We ran r²SCAN on a free-standing (111) nanofilm (thickness 1.78 nm) of Ir in Fm-3m, No. 225 (8 atomic layers, with 7.8 O atoms/nm² adsorbed in an ordered layer on the top face, 300 K, current along [10-1]) (remark: not checked against measurements) and found that its ballistic conductance per width (Fermi level shifted by -0.2 eV) is 33.2 G₀/nm, its ballistic conductance per width (Fermi level shifted by -0.1 eV) is 32.0 G₀/nm, its ballistic conductance per width (Fermi level shifted by +0.1 eV) is 31.8 G₀/nm and its ballistic conductance per width (Fermi level shifted by +0.2 eV) is 31.0 G₀/nm.

We ran RPBE on rescaled r²SCAN geometries on a free-standing (100) nanofilm (thickness 3 nm) of NiAl in Pm-3m, No. 221 (21 atomic layers, both faces Al-terminated, 300 K, current along [011]) (remark: not checked against measurements) and found that its ballistic conductance per width (Fermi level shifted by -0.2 eV) is 39.2 G₀/nm, its ballistic conductance per width (Fermi level shifted by -0.1 eV) is 38.6 G₀/nm, its ballistic conductance per width (Fermi level shifted by +0.1 eV) is 39.1 G₀/nm and its ballistic conductance per width (Fermi level shifted by +0.2 eV) is 39.1 G₀/nm.

When a free-standing (111) nanofilm (thickness 0.69 nm) of Al in Fm-3m, No. 225 (3 atomic layers, with 7.3 H atoms/nm² adsorbed in an ordered layer on the top face, 300 K, current along [10-1]) is calculated with r²SCAN (remark: not checked against measurements; the adsorbed layer is unstable against desorbing as molecules), the ballistic conductance per width (Fermi level shifted by -0.2 eV) is 7.52 G₀/nm, the ballistic conductance per width (Fermi level shifted by -0.1 eV) is 8.49 G₀/nm, the ballistic conductance per width (Fermi level shifted by +0.1 eV) is 7.40 G₀/nm and the ballistic conductance per width (Fermi level shifted by +0.2 eV) is 7.92 G₀/nm.

We ran PBEsol on rescaled r²SCAN geometries on a free-standing 0.17 nm thick (010) film of NiSi in Pnma (1 atomic layer, 300 K, current along [100]) (remark: not checked against measurements; as cut, the layer is separate chains rather than a bonded sheet; partly reconstructed from the ideal cut) and found that its ballistic conductance per width (Fermi level shifted by -0.2 eV) is 3.27 G₀/nm, its ballistic conductance per width (Fermi level shifted by -0.1 eV) is 2.76 G₀/nm, its ballistic conductance per width (Fermi level shifted by +0.1 eV) is 1.48 G₀/nm and its ballistic conductance per width (Fermi level shifted by +0.2 eV) is 1.58 G₀/nm.

We ran PBEsol on rescaled r²SCAN geometries on a free-standing (111) nanofilm (thickness 1.98 nm) of TiSi2 in Fddd, No. 70 (with a the shortest axis and c the longest, 32 atomic layers, both faces Si-terminated and cut 0.28 Å above the next Si layer, 300 K, current along [10-1]) (remark: not checked against measurements; partly reconstructed from the ideal cut) and found that its ballistic conductance per width is 10.8 G₀/nm, its ballistic conductance per cross-sectional area is 0.423 ×10¹⁵ S/m², its ratio to the bulk's ballistic conductance per area is 0.723 and its ratio to the bulk's conductivity (at the same constant relaxation time) is 0.436.

When a free-standing (111) nanofilm (thickness 0.66 nm) of Rh in Fm-3m, No. 225 (3 atomic layers, with 8 H atoms/nm² adsorbed in an ordered layer on the top face, 300 K, current along [1-21]) is calculated with RPBE on rescaled r²SCAN geometries (remark: not checked against measurements; functionals differ widely on its moments), the ballistic conductance per width is 15.2 G₀/nm, the ballistic conductance per cross-sectional area is 1.77 ×10¹⁵ S/m², the ratio to the bulk's ballistic conductance per area is 0.783, the ratio to the bulk's conductivity (at the same constant relaxation time) is 0.502 and the ratio to the clean film's ballistic conductance (along the same crystal direction) is 0.893.

When a free-standing (111) nanofilm (thickness 1.24 nm) of Cu in Fm-3m, No. 225 (6 atomic layers, with 9 O atoms/nm² adsorbed in an ordered layer on the top face, 300 K, current along [1-21]) is calculated with PBEsol on rescaled r²SCAN geometries (remark: not checked against measurements; functionals differ widely on its moments), the ballistic conductance per width (Fermi level shifted by -0.2 eV) is 12.6 G₀/nm, the ballistic conductance per width (Fermi level shifted by -0.1 eV) is 13.4 G₀/nm, the ballistic conductance per width (Fermi level shifted by +0.1 eV) is 13.6 G₀/nm and the ballistic conductance per width (Fermi level shifted by +0.2 eV) is 15.5 G₀/nm.

We ran r²SCAN on a free-standing (11-20) nanofilm (thickness 0.49 nm) of MoP in P-6m2, No. 187 (3 atomic layers, 300 K, current along [1-100]) (remark: not checked against measurements) and found that its ballistic conductance per width is 2.21 G₀/nm, its ballistic conductance per cross-sectional area is 0.354 ×10¹⁵ S/m², its ratio to the bulk's ballistic conductance per area is 0.596 and its ratio to the bulk's conductivity (at the same constant relaxation time) is 0.322.

We ran r²SCAN on a free-standing (111) nanofilm (thickness 3.07 nm) of Al3Sc in Pm-3m, No. 221 (13 atomic layers, with 3.5 N atoms/nm² adsorbed in an ordered layer on the top face, 300 K, current along [10-1]) (remark: not checked against measurements) and found that its ballistic conductance per width is 14.0 G₀/nm, its ballistic conductance per cross-sectional area is 0.354 ×10¹⁵ S/m², its ratio to the bulk's ballistic conductance per area is 0.619, its ratio to the bulk's conductivity (at the same constant relaxation time) is 0.392 and its ratio to the clean film's ballistic conductance (along the same crystal direction) is 0.939.

When a free-standing (110) nanofilm (thickness 1.05 nm) of RuAl in Pm-3m, No. 221 (5 atomic layers, with 7.9 O atoms/nm² adsorbed in an ordered layer on the top face, 300 K, current along [1-10]) is calculated with RPBE on rescaled r²SCAN geometries (remark: not checked against measurements; functionals differ widely on its moments), the ballistic conductance per width is 10.6 G₀/nm, the ballistic conductance per cross-sectional area is 0.770 ×10¹⁵ S/m², the ratio to the bulk's ballistic conductance per area is 0.580, the ratio to the bulk's conductivity (at the same constant relaxation time) is 0.361 and the ratio to the clean film's ballistic conductance (along the same crystal direction) is 0.849.

We ran PBEsol on rescaled r²SCAN geometries on a free-standing (110) nanofilm (thickness 0.44 nm) of Ag in Fm-3m, No. 225 (3 atomic layers, 300 K, current along [1-10]) (remark: not checked against measurements) and found that its ballistic conductance per width is 5.65 G₀/nm, its ballistic conductance per cross-sectional area is 1.02 ×10¹⁵ S/m², its ratio to the bulk's ballistic conductance per area is 1.10 and its ratio to the bulk's conductivity (at the same constant relaxation time) is 1.06.

When a free-standing (111) nanofilm (thickness 1.18 nm) of Mo in Im-3m, No. 229 (13 atomic layers, 300 K, current along [1-21]) is calculated with r²SCAN (remark: not checked against measurements), the ballistic conductance per width (Fermi level shifted by -0.2 eV) is 9.87 G₀/nm, the ballistic conductance per width (Fermi level shifted by -0.1 eV) is 8.46 G₀/nm, the ballistic conductance per width (Fermi level shifted by +0.1 eV) is 6.31 G₀/nm and the ballistic conductance per width (Fermi level shifted by +0.2 eV) is 7.47 G₀/nm.

We ran GGA-PBEsol on a free-standing (0001) nanofilm (thickness 0.79 nm) of Co in P63/mmc, No. 194 (4 atomic layers, 300 K, current along [1-100]) (remark: not checked against measurements; a lower magnetic state may have been missed) and found that its ballistic conductance per width is 12.3 G₀/nm, its ballistic conductance per cross-sectional area is 1.20 ×10¹⁵ S/m², its ratio to the bulk's ballistic conductance per area is 1.11, its ratio to the bulk's conductivity (at the same constant relaxation time) is 1.31 and its share of the ballistic conductance in the majority spin channel is 43 %.

When a free-standing (110) nanofilm (thickness 0.23 nm) of MoSi2 in I4/mmm, No. 139 (1 atomic layer, 300 K, current along [1-1-1]) is calculated with PBEsol on rescaled r²SCAN geometries (remark: not checked against measurements), the ballistic conductance per width (Fermi level shifted by -0.2 eV) is 4.41 G₀/nm, the ballistic conductance per width (Fermi level shifted by -0.1 eV) is 4.79 G₀/nm, the ballistic conductance per width (Fermi level shifted by +0.1 eV) is 5.52 G₀/nm and the ballistic conductance per width (Fermi level shifted by +0.2 eV) is 5.49 G₀/nm.

When a free-standing (110) nanofilm (thickness 0.8 nm) of CoAl in Pm-3m, No. 221 (4 atomic layers, with 8.9 H atoms/nm² adsorbed in an ordered layer on the top face, 300 K, current along [1-10]) is calculated with GGA-PBEsol (remark: not checked against measurements), the ballistic conductance per width (Fermi level shifted by -0.2 eV) is 6.54 G₀/nm, the ballistic conductance per width (Fermi level shifted by -0.1 eV) is 5.77 G₀/nm, the ballistic conductance per width (Fermi level shifted by +0.1 eV) is 4.91 G₀/nm and the ballistic conductance per width (Fermi level shifted by +0.2 eV) is 4.88 G₀/nm.

We ran r²SCAN on a free-standing (111) nanofilm (thickness 1.23 nm) of CoSi2 in Fm-3m, No. 225 (12 atomic layers, both faces Si-terminated and cut 0.77 Å above the next Co layer, with 8.2 H atoms/nm² adsorbed in an ordered layer on the top face, 300 K, current along [1-21]) (remark: not checked against measurements) and found that its ballistic conductance per width (Fermi level shifted by -0.2 eV) is 11.2 G₀/nm, its ballistic conductance per width (Fermi level shifted by -0.1 eV) is 11.7 G₀/nm, its ballistic conductance per width (Fermi level shifted by +0.1 eV) is 10.6 G₀/nm and its ballistic conductance per width (Fermi level shifted by +0.2 eV) is 10.0 G₀/nm.

When a free-standing (100) nanofilm (thickness 2.98 nm) of Ta in Im-3m, No. 229 (18 atomic layers, 300 K, current along [011]) is calculated with PBEsol + non-self-consistent spin-orbit coupling on rescaled r²SCAN geometries (remark: not checked against measurements), the ballistic conductance per width (Fermi level shifted by -0.2 eV) is 58.6 G₀/nm, the ballistic conductance per width (Fermi level shifted by -0.1 eV) is 54.9 G₀/nm, the ballistic conductance per width (Fermi level shifted by +0.1 eV) is 46.1 G₀/nm and the ballistic conductance per width (Fermi level shifted by +0.2 eV) is 43.6 G₀/nm.

We ran PBEsol on rescaled r²SCAN geometries on a free-standing 1.07 nm thick (0001) film of Ru in P63/mmc (5 atomic layers, with 7.9 N atoms/nm² adsorbed in an ordered layer on the top face, 300 K, current along [1-100]) (remark: not checked against measurements) and found that its ballistic conductance per width (Fermi level shifted by -0.2 eV) is 17.4 G₀/nm, its ballistic conductance per width (Fermi level shifted by -0.1 eV) is 18.1 G₀/nm, its ballistic conductance per width (Fermi level shifted by +0.1 eV) is 18.7 G₀/nm and its ballistic conductance per width (Fermi level shifted by +0.2 eV) is 19.0 G₀/nm.

We ran PBEsol on rescaled r²SCAN geometries on a free-standing (110) nanofilm (thickness 0.57 nm) of CuAl2 in I4/mcm, No. 140 (5 atomic layers, both faces Al-terminated and cut 1.35 Å above the next Al layer, with 4.9 F atoms/nm² adsorbed in an ordered layer on the top face, 300 K, current along [1-1-1]) (remark: not checked against measurements) and found that its ballistic conductance per width is 4.97 G₀/nm, its ballistic conductance per cross-sectional area is 0.679 ×10¹⁵ S/m², its ratio to the bulk's ballistic conductance per area is 0.691, its ratio to the bulk's conductivity (at the same constant relaxation time) is 0.430 and its ratio to the clean film's ballistic conductance (along the same crystal direction) is 0.608.

When a free-standing 0.51 nm thick (10-10) film of WC in P-6m2 (4 atomic layers, unlike faces with the top one C-terminated, 300 K, current along [0001]) is calculated with PBEsol + non-self-consistent spin-orbit coupling on rescaled r²SCAN geometries (remark: not checked against measurements; functionals differ widely on its moments; run without spin, though it may be magnetic), the ballistic conductance per width is 7.63 G₀/nm, the ballistic conductance per cross-sectional area is 1.18 ×10¹⁵ S/m², the ratio to the bulk's ballistic conductance per area is 4.92 and the ratio to the bulk's conductivity (at the same constant relaxation time) is 2.98.

When a free-standing 0.59 nm thick (001) film of NbAs in I41md (4 atomic layers, unlike faces with the top one Nb-terminated, with 8.3 F atoms/nm² adsorbed in an ordered layer on the top face, 300 K, current along the less conductive in-plane <100> axis) is calculated with PBEsol on rescaled r²SCAN geometries (remark: not checked against measurements; functionals differ widely on its moments), the ballistic conductance per width is 1.84 G₀/nm, the ballistic conductance per cross-sectional area is 0.244 ×10¹⁵ S/m², the ratio to the bulk's ballistic conductance per area is 4.49, the ratio to the bulk's conductivity (at the same constant relaxation time) is 1.62 and the ratio to the clean film's ballistic conductance (along the same crystal direction) is 0.389.

When a free-standing 0.75 nm thick (001) film of TiSi in Pnma (12 atomic layers, both faces Si/Ti-terminated and cut 1.13 Å above the next Si/Ti layer, 300 K, current along [100]) is calculated with r²SCAN (remark: not checked against measurements; very sensitive to the Fermi level), the ballistic conductance per width is 2.21 G₀/nm, the ballistic conductance per cross-sectional area is 0.228 ×10¹⁵ S/m², the ratio to the bulk's ballistic conductance per area is 0.956 and the ratio to the bulk's conductivity (at the same constant relaxation time) is 0.460.

We ran r²SCAN on rescaled PBEsol geometries on a free-standing (111) nanofilm (thickness 0.68 nm) of Pt in Fm-3m, No. 225 (3 atomic layers, 300 K, current along [10-1]) (remark: not checked against measurements) and found that its ballistic conductance per width (Fermi level shifted by -0.2 eV) is 17.9 G₀/nm, its ballistic conductance per width (Fermi level shifted by -0.1 eV) is 18.0 G₀/nm, its ballistic conductance per width (Fermi level shifted by +0.1 eV) is 14.7 G₀/nm and its ballistic conductance per width (Fermi level shifted by +0.2 eV) is 14.7 G₀/nm.

We ran RPBE on rescaled r²SCAN geometries on a free-standing (100) nanofilm (thickness 1.22 nm) of PtAl in P213, No. 198 (10 atomic layers, both faces Al/Pt-terminated and cut 0.92 Å above the next Al/Pt layer, 300 K, current along the more conductive in-plane <100> axis) (remark: not checked against measurements) and found that its ballistic conductance per width (Fermi level shifted by -0.2 eV) is 4.93 G₀/nm, its ballistic conductance per width (Fermi level shifted by -0.1 eV) is 5.12 G₀/nm, its ballistic conductance per width (Fermi level shifted by +0.1 eV) is 5.51 G₀/nm and its ballistic conductance per width (Fermi level shifted by +0.2 eV) is 5.81 G₀/nm.